Calculated properties

## an isolated pair of neutral O and Ga atoms, lowest electronic state found, head-on collision, by centre-of-mass energy
scalar-relativistic MP2 results
remark: not checked against measurements
distance of closest approach (at 1000 eV): 0.3938 Å